{"formula": "gas-phase dissociative ionization e⁻ + Y(tBu)Cl2 → YCl2 + tBu⁺ + 2 e⁻", "xc": "ωB97M-V//ωB97X-D3(BJ)", "remark": "not checked against measurements", "thermochemical threshold energy at 0 K [eV]": 9.16}
{"formula": "a-In–Ga–Zn–O with cation ratio In:Ga:Zn = 1:1:4", "case": "Zn atom (bonded to 4 O; 3.86 Å from the defect) at an O vacancy holding one H (charge -1; as H on metal; the missing O was bonded to 1 In and 3 Zn; nearest metals Ga at 1.5 Å, In at 1.8 Å, Zn at 2.5 Å, Zn at 2.6 Å and Zn at 3.3 Å)", "xc": "DFT-r2SCAN", "remark": "such values missed their lab check; a learned potential made the glass; metals trap two of the electrons, and in HSE06 such forms are almost never as stable as charge +1; the sign means little, as η is near 1", "quadrupole coupling C_Q of ⁶⁷Zn [MHz]": 21.5, "field-gradient asymmetry η": 0.93}
{"formula": "clean Ru(0001) surface", "case": "trichloro(cyclopentadienyl)hafnium adsorbed on a full inhibitor layer of aniline (bound by aniline → C6H6N* + ½ H2; 1.9 per nm²), less one molecule per cell,, 1.57 nm² supercell", "xc": "optB88-vdW//r2SCAN+rVV10", "remark": "not checked against measurements", "molecular adsorption energy (negative if bound) [eV]": -2.17}
{"formula": "cyclo[CH2CH2CH2CHCH]* → cyclo[CH2CH2CHCHCH]* + H* on the Al-terminated (100) surface of RuAl", "xc": "RPBE//rev-vdW-DF2", "remark": "not checked against measurements", "reaction energy (each species adsorbed separately) [eV]": 0.28}